Calculated properties

| Crystal | Space group | System | Functional | Result |
|---|---|---|---|---|
| InMn | P4/mmm | - | hybrid DFT (HSE06) | net magnetization 2.16 μB/atom |
| GaAlHgSe2 | C2/m | - | PET-MAD-S 1.6 (machine-learned potential) | average volume per atom 27.7 A^3/atom |
| Sc2PBi | R3m | - | DFT (r2SCAN) | DOS within ~0.4 eV of EF 0.658 states/eV per atom |
| Hg4PbSe5 | Imm2 | (100) slab, 8.8 Å slab | PET-MAD-S 1.6 (machine-learned potential) | surface formation energy 0.19 J m-2 |
| RuY3O6 | R-3 | point defect Y_Ru (q = 0) (site 1 of 2), 40-atom cell, μi = μi(pure element) | DFT-PBEsol | defect formation enthalpy ΔHf -3.22 eV |
| YCa6Se8 | I4/mmm | point defect Hf_Ca, sublattice concentration 1/12 | r²SCAN+SOC | DOS within ~0.4 eV of EF 0.001 states/eV per atom |
| CoPtNi5 | R3m | (11-20) surface, 3.8 Å film | DFT-PBEsol | surface formation energy 2.48 J m-2 |
| BaMgAu2Zn2 | C2/m | - | DFT-PBEsol | DOS within ~0.4 eV of EF 0.452 states/eV per atom |
| LaRh2SbAs | P4/nmm | (100) surface, 8.8 Å film | DFT-PBEsol | workfunction 4.05 eV |
| B5SbAs4 | R3m | (11-20) slab, 3.4 Å slab | hybrid DFT (HSE06) | electron affinity χ 3.87 eV |
| Ag2NiCo5 | Cm | point defect Au_Ag (next to 2 Ag and 11 Co), sublattice concentration 1/6 | AM05 | DOS within ~0.4 eV of EF 1.076 states/eV per atom; spin polarization near the Fermi level -66.20 %; total spin moment per cell 26.39 μ_B; maximum spin magnetic moment on a single atom 1.634 μ_B |
| RuMoV | P4/nmm | - | r²SCAN+D3(BJ) | computed energy gap 0.00 eV |